Ir(111) slab, initially bare, with N surface coverage of 11.8 atoms per square nanometre, removal of one surface atom as Ir(g), lateral cell area of 0.76 nm² | RPBE//r²SCAN+rVV10 (remark: not checked against measurements; an upper bound) | lowest-energy removal cost among the sites examined, any ligands taken off the surface: 7.35 eV
the gas-phase dissociation MoO2H2 → MoO2H + H | CCSD(T)//ωB97X-D3(BJ) (remark: not checked against measurements; some of this molecule's thresholds have a large triples correction) | energy required to break the bond at T = 0 K: 3.04 eV
bare TiN(100), reaction SiMe3Cl → SiMe3* + Cl* (dissociative adsorption), 1.16 nm² cell | r²SCAN+rVV10 (remark: its electronic state is in doubt) | TS bond length of the Si–Cl bond that is cleaved: 2.43 angstrom | lower bound on the TS imaginary frequency: 150 cm-1
a free-standing (110) film of 4 cation layers cut from rutile (P42/mnm) TiO2, at -2% biaxial strain, bare | HSE06 on r²SCAN+rVV10 geometries (remark: this method missed its lab check; the k-mesh can miss a band edge) | E_vac − E_VBM(bulk) averaged over both surfaces: 8.41 eV
gaseous Ga(triaz), triaz: 1,3-diisopropyltriazenido | PBE0-D3(BJ) | molecular dipole moment: 0.35 D | E_HOMO: -5.84 eV | computed ΔE_HOMO-LUMO: 4.33 eV | zero-point vibrational energy: 533.4 kJ mol⁻¹ | S°(298 K): 476 J/(mol K) | calculated harmonic wavenumber of the strongest IR absorption band: 1393 cm-1
the gas-phase ion-pair formation e⁻ + MoO2Cl(OMe) → MoO2Cl⁻ + OCH3⁺ (rearranged) + e⁻ | CCSD(T)//ωB97X-D3(BJ) (remark: not checked against measurements; some of this molecule's thresholds have a large triples correction; a ground state's spin is unsure) | thermodynamic threshold energy at 0 K: 8.98 eV
unmodified (-111) face of monoclinic-phase HfO2, top Hf atom (originally bonded to 6 O) carrying 1 SCH3 (the surface has 1 H on its O atoms), lateral cell area of 1.31 nm² | r²SCAN+rVV10 | Bader charge on Hf: 2.70 e | Σq_Bader over the ligands: -0.60 e | Δz(Hf), outward positive: 0.04 angstrom | d_min(Hf–surface): 2.09 angstrom | number of unbroken bonds between the Hf atom and the surface: 6
NH3-induced Si–Si bond scission in the silicon model cluster SiH(SiH3)2–SiH3 in the aqueous phase, adduct-free direct pathway, 1 M etchant, 3 added explicit waters | DLPNO-CCSD(T)/CBS//B3LYP-D4 plus ωB97M-V/SMD solvation (remark: this method missed its lab check; the change with temperature is unreliable) | common logarithm of the transition-state theory (TST) rate per bond per second in 1 molar etchant at 80 °C: -11.8
CH3NCCH2 adspecies on the Si termination of CoSi2(111) | rev-vdW-DF2 (remark: this method missed its lab check on binding energies) | harmonic Gibbs free energy of adsorption at 10 Pa and 200 °C: -0.91 eV | harmonic Gibbs free energy of adsorption at 10 Pa and 300 °C: -0.62 eV | harmonic Gibbs free energy of adsorption at 10 Pa and 400 °C: -0.33 eV
Nb4N3 [I4/mmm], interstitial W | optB86b-vdW on r²SCAN geometries (remark: not checked against measurements) | solution energy of W relative to bulk W: 7.70 eV
Ge(100)-(2×1), with one H on each dimer atom, etch step (*Ge)GeF3 + HF(g) → *GeH + GeF4(g) (HF breaking the last Ge-Ge back bond; once the site has reacted with 2 HF), 1.28 nm² cell | r²SCAN+rVV10 (remark: may include the relief of strain in an etched pit) | zero-point contribution to ΔE_rxn from separated reactants to separated products: 0.00 eV
amorphous In-Zn oxide (In:Zn = 1:3), O atom (bonded to 4 Zn; 2.72 Å from the defect) at interstitial H (charge -1; as H on metal; nearest metals Zn at 1.7 Å, Zn at 1.7 Å, Zn at 2.5 Å, Zn at 2.7 Å and Zn at 2.8 Å) | r²SCAN (remark: not checked against measurements; a learned potential made the glass; usually not the lowest form at this charge; without the cell's charged background, about 0.2 eV higher per unit of positive charge; with the core hole its sign may differ) | initial-state O 1s core-level binding energy shift relative to the O average in the defect-free film: -0.54 eV | O 1s binding energy shift in the initial-state approximation, relative to the same atom without the defect: -0.07 eV